When InMe3 adsorbed on α-quartz SiO2(0001) with 9.7 geminal silanols per nm² (coverage 0.70 per nm², intact) is calculated with r2SCAN+rVV10, the deformation energy of the substrate is 0.25 eV, the molecular deformation energy on adsorption is 0.07 eV, the adsorbate-slab interaction energy, excluding deformation energies is -1.11 eV and the E$_{ads}$,nl (nonlocal dispersion part of the adsorption energy) is -0.35 eV. We ran GGA-PBEsol on t-phase ZrO$_{2}$ (P42/nmc) with 6.25% Al (cation-site basis) and 1.56% compensating O vacancies (O-site basis) (ε$_{xx}$ = ε$_{yy}$ = -3% referred to the polar phase's (111) plane, this phase's own lowest-energy orientation, one SQS realization, Zr$_{30}$Al$_{2}$O$_{63}$) (remark: the same calculation in r2SCAN+rVV10 missed its lab check; the tetragonal cell is distorted, and is tetragonal only on average; linear only in small fields) and found that its average clamped static dielectric constant is 39.3, its out-of-plane static dielectric constant (constant strain, fourfold axis ~55° from the surface normal) is 47.7, its minimum principal static dielectric constant (clamped, constant strain) is 20.1, its middle principal static relative permittivity at fixed strain is 38.9 and its maximum principal value of the clamped static dielectric tensor (constant strain) is 59.0. When fcc Ir Σ5 (210)[001] symmetric tilt grain boundary with Al segregant (solute in place of Ir, solute density per area 1.21 nm⁻²) is calculated with PBEsol + SOC + Landauer transport (remark: the same calculation in r2SCAN missed its lab check on pure metals' clean boundaries; may not be converged), the solute-induced increase in specific grain boundary resistance is 0.105 fΩ m², the RA product is 0.602 fΩ m², the mean reflection coefficient for electrons is 54.0 % and the Landauer conductance divided by cross-sectional area is 0.8983 ×10¹⁵ S/m². We ran ωB97M-V//ωB97X-D3(BJ) on the gas-phase fragmentation [CrI$_{2}$]⁺ (rearranged structure) → I⁺ + CrI (remark: not checked against measurements; includes a large, rough spin-orbit shift) and found that its D(0 K) is 3.71 eV. We ran LAK on r2SCAN geometries on an O atom (bonded to 2 In and 2 Zn at 1.91 to 2.34 Å) in amorphous mixed oxide of indium, gallium and zinc in the atomic proportions 5:1:3 (pristine structure from quench run 4) (remark: such values missed their lab check; a learned potential made the glass) and found that its ¹⁷O quadrupolar coupling constant C_Q is 3.69 MHz. We ran HSE on Na substituting for Ga (Na$_\text{Ga}$) in monoclinic gallia (charge -1, spin 1/2, on the Ga site with 6 O at a mean 2.00 Å, about C1 symmetry, nucleus: O with 2 Ga at 1.77 to 1.78 Å and 1 Na at 2.11 Å, 3.18 Å from the atom with the most spin) and found that its ¹⁷O principal hyperfine coupling constant (smallest in magnitude) is -0.32 MHz, its intermediate-magnitude principal value of the ¹⁷O hyperfine tensor is -0.40 MHz, its principal component of A(¹⁷O) with the largest absolute value is -9.49 MHz and its core-polarization contribution to the ¹⁷O isotropic hyperfine coupling constant is 2.33 MHz. When an isolated neutral H–Mn atom pair (lowest-energy electronic solution found, vs. two non-interacting atoms) is calculated with scalar-relativistic r2SCAN (remark: not checked against measurements), the interaction energy at a separation of 0.6 Å is 35.58 eV, the interaction energy at a separation of 0.7 Å is 20.53 eV, the interaction energy at a separation of 0.8 Å is 11.88 eV, the interaction energy at a separation of 0.9 Å is 6.577 eV, the interaction energy at a separation of 1 Å is 3.214 eV and the interaction energy at a separation of 1.1 Å is 1.070 eV. We ran B3LYP-D4/C-PCM with no outer waters on Cr(NH$_{3}$)$_{2}$(OH)(H$_{2}$O)$_{3}$²⁺ (aq) (octahedral coordination, spin quartet) and found that its Cr–NH3 bond length is 2.060 Å, its Cr–O(hydroxo) bond length is 1.863 Å, its shortest Cr–O$_{w}$ bond distance is 2.070 Å and its longest Cr–OH2 bond length is 2.086 Å. When the reaction O-H* + RuCpEt(CO)2 → O-RuEt(CO)2* + CpH (RuCpEt(CO)2 = dicarbonyl(cyclopentadienyl)(ethyl)ruthenium) on a-TiO$_{2}$ slab with 4.1 surface OH per nm² (1.46 nm² supercell) is calculated with r2SCAN+rVV10 (remark: one patch of a glass that a learned potential made), the d$_{TS}$(H–C) of the bond formed in the reaction is 1.31 Å, the d$_{TS}$(Ru–O) of the bond formed in the reaction is 2.09 Å, the O–H separation at the saddle point for the bond that breaks is 1.29 Å and the lower limit on the imaginary-mode wavenumber at the TS is 968 cm^-1. We ran r2SCAN + defect scattering theory on a Si antisite on the Pt site (Si$_\text{Pt}$) in platinum monosilicide [Pnma] (remark: not checked against measurements; the crystal distorts easily, so it may depend on the cell) and found that its isotropic average of the dilute-limit defect resistivity per at.% is 47.9 μΩ cm per at.%. We ran transition-state theory on rev-vdW-DF2//r2SCAN+rVV10 on bis(cyclopentadienyl)ruthenium adsorbed on amorphous Si3N4 with 4.3 NH2 and 4.3 NH per nm² (1.16 nm² cell) (remark: not checked against measurements; one patch of a glass that a learned potential made; the slab has a lower form) and found that its Arrhenius E$_{des}$ for intact molecular desorption at 250 °C is 0.58 eV, its log10 of the molecular desorption rate constant in s⁻¹ at 150 °C is 9.6, its log10 of the molecular desorption rate constant in s⁻¹ at 250 °C is 10.9, its log10 of the molecular desorption rate constant in s⁻¹ at 350 °C is 11.8 and its log10 of the molecular desorption rate constant in s⁻¹ at 450 °C is 12.4. We ran r²SCAN on a Zn atom (bonded to 4 O at 1.96 to 2.00 Å) (the 3rd highest in coupling of 3 such) in a-In-Zn-O (cation ratio In:Zn = 1:2) (pristine structure from quench run 1) (remark: such values missed their lab check; a learned potential made the glass) and found that its ⁶⁷Zn NQCC (C_Q) is 7.5 MHz and its asymmetry η$_{Q}$ of the quadrupole coupling tensor is 0.66.